Computed values

Task: estimate the the Boltzmann equation for a metal (on r²SCAN's electron-phonon coupling, with PBEsol's spin-orbit correction) result for In2SbTe (P4/mmm) (spin-orbit: if heavy).
Answer: phonon-limited resistivity at 300 K 22.42 μΩ cm, phonon-limited resistivity at 300 K along the best direction in r2SCAN, with any correction for spin-orbit coupling 21.57 μΩ cm, ratio of the highest to the lowest resistivity by direction in r2SCAN, with any correction for spin-orbit coupling 1.06, mean free path of electrons at 300 K in r2SCAN, with any correction for spin-orbit coupling 8.5 nm, Drude lifetime of the electrons at 300 K in r2SCAN, with any correction for spin-orbit coupling 6.5 fs and resistivity at 300 K of a square wire 8 nm wide in r2SCAN, with any correction for spin-orbit coupling 30.1 μΩ cm

Q: What does phonons alone in r²SCAN, at 300 K give for Ni2GeSi (P21/m) (spin-orbit: if heavy)?
A: The phonon-limited resistivity at 300 K is 10.31 μΩ cm and the mean free path of electrons at 300 K in r2SCAN, with any correction for spin-orbit coupling is 13.2 nm.

Q: What does phonons alone in r²SCAN, at 300 K give for CaCu2Al (P63/mmc) (spin-orbit: if heavy)?
A: The phonon-limited resistivity at 300 K is 6.65 μΩ cm and the mean free path of electrons at 300 K in r2SCAN, with any correction for spin-orbit coupling is 16.2 nm.

Q: What does phonons alone in r²SCAN, at 300 K give for Zr5Al2AsN (C2/c) (spin-orbit: if heavy)?
A: The phonon-limited resistivity at 300 K is 114.34 μΩ cm and the mean free path of electrons at 300 K is 2.6 nm.

Q: What does the Boltzmann equation for a metal (on r²SCAN's electron-phonon coupling, with PBEsol's spin-orbit correction) give for Hf4Ru3CuSb4 (P-43m) (spin-orbit: if heavy)?
A: The phonon-limited resistivity at 300 K is 75.63 μΩ cm, the phonon-limited resistivity at 300 K along the best direction in r2SCAN, with any correction for spin-orbit coupling is 75.63 μΩ cm, the ratio of the highest to the lowest resistivity by direction in r2SCAN, with any correction for spin-orbit coupling is 1.00, the mean free path of electrons at 300 K is 3.8 nm, the Drude lifetime of the electrons at 300 K in r2SCAN, with any correction for spin-orbit coupling is 11.6 fs and the resistivity at 300 K of a square wire 8 nm wide in r2SCAN, with any correction for spin-orbit coupling is 106.3 μΩ cm.

Task: estimate the phonons alone in r²SCAN, at 300 K result for Sc4GaS3 (Pm-3m) (spin-orbit: if heavy).
Answer: phonon-limited resistivity at 300 K 33.77 μΩ cm and mean free path of electrons at 300 K in r2SCAN, with any correction for spin-orbit coupling 9.1 nm

Task: estimate the phonons alone in r²SCAN, at 300 K result for MgCu2 (Fd-3m) (spin-orbit: if heavy).
Answer: phonon-limited resistivity at 300 K 4.67 μΩ cm and mean free path of electrons at 300 K in r2SCAN, with any correction for spin-orbit coupling 18.6 nm
As measured, it has a resistivity of 5.15 μΩ cm.

Task: estimate the the Boltzmann equation for a metal (on r²SCAN's electron-phonon coupling, with PBEsol's spin-orbit correction) result for rock-salt ScSb (spin-orbit: if heavy).
Answer: phonon-limited resistivity at 300 K 17.90 μΩ cm, phonon-limited resistivity at 300 K along the best direction in r2SCAN, with any correction for spin-orbit coupling 17.90 μΩ cm, ratio of the highest to the lowest resistivity by direction in r2SCAN, with any correction for spin-orbit coupling 1.00, mean free path of electrons at 300 K in r2SCAN, with any correction for spin-orbit coupling 28.2 nm, Drude lifetime of the electrons at 300 K in r2SCAN, with any correction for spin-orbit coupling 41.0 fs and resistivity at 300 K of a square wire 8 nm wide in r2SCAN, with any correction for spin-orbit coupling 65.5 μΩ cm

Q: What does the Boltzmann equation for a metal (on r²SCAN's electron-phonon coupling, with PBEsol's spin-orbit correction) give for HfB (R-3m) (spin-orbit: if heavy)?
A: The phonon-limited resistivity at 300 K is 18.04 μΩ cm, the phonon-limited resistivity at 300 K along the best direction in r2SCAN, with any correction for spin-orbit coupling is 14.04 μΩ cm, the ratio of the highest to the lowest resistivity by direction in r2SCAN, with any correction for spin-orbit coupling is 2.99, the mean free path of electrons at 300 K in r2SCAN, with any correction for spin-orbit coupling is 9.5 nm, the Drude lifetime of the electrons at 300 K in r2SCAN, with any correction for spin-orbit coupling is 16.8 fs and the resistivity at 300 K of a square wire 8 nm wide in r2SCAN, with any correction for spin-orbit coupling is 26.6 μΩ cm.

Task: estimate the phonons alone in r²SCAN, at 300 K result for CoCuAl3 (P3m1) (spin-orbit: if heavy).
Answer: phonon-limited resistivity at 300 K 6.64 μΩ cm and mean free path of electrons at 300 K in r2SCAN, with any correction for spin-orbit coupling 25.4 nm

Q: What does the Boltzmann equation for a metal (on r²SCAN's electron-phonon coupling, with PBEsol's spin-orbit correction) give for MgHf3N4 (Pm-3m) (spin-orbit: if heavy)?
A: The phonon-limited resistivity at 300 K is 16.50 μΩ cm, the phonon-limited resistivity at 300 K along the best direction in r2SCAN, with any correction for spin-orbit coupling is 16.50 μΩ cm, the ratio of the highest to the lowest resistivity by direction in r2SCAN, with any correction for spin-orbit coupling is 1.00, the mean free path of electrons at 300 K in r2SCAN, with any correction for spin-orbit coupling is 7.9 nm, the Drude lifetime of the electrons at 300 K in r2SCAN, with any correction for spin-orbit coupling is 6.6 fs and the resistivity at 300 K of a square wire 8 nm wide in r2SCAN, with any correction for spin-orbit coupling is 25.0 μΩ cm.

Task: estimate the the Boltzmann equation for a metal (on r²SCAN's electron-phonon coupling, with PBEsol's spin-orbit correction) result for TaSn2 (P6222) (spin-orbit: if heavy).
Answer: phonon-limited resistivity at 300 K 71.47 μΩ cm, phonon-limited resistivity at 300 K along the best direction in r2SCAN, with any correction for spin-orbit coupling 65.10 μΩ cm, ratio of the highest to the lowest resistivity by direction in r2SCAN, with any correction for spin-orbit coupling 1.15, mean free path of electrons at 300 K 4.0 nm, Drude lifetime of the electrons at 300 K in r2SCAN, with any correction for spin-orbit coupling 7.7 fs and resistivity at 300 K of a square wire 8 nm wide in r2SCAN, with any correction for spin-orbit coupling 81.3 μΩ cm